First-principles data

When the reactant complex of the gas-phase protolysis Nb(CH3)3Cl2 + N2H4 → Nb(NH2NH)(CH3)3Cl + HCl (singlet) is calculated with ωB97M-V//ωB97X-D3(BJ) (remark: not checked against measurements), the enthalpy at 298 K relative to the separated reactants is -67.2 kJ/mol.

We ran RPBE on an ordered alloy with iron at a site fraction x = 1/16 on the molybdenum sublattice of molybdenum in Im3̄m, #229 (charge-neutral Mo₁₅Fe cell with Pm-3m symmetry, uniaxial tensile loading along [100], all other stress components relaxed to zero) and found that its true tensile stress (at 12.5% tensile strain) is 24.2 GPa, its true tensile stress (at 13.8% tensile strain) is 23.5 GPa and its true tensile stress (at 15% tensile strain) is 22.1 GPa.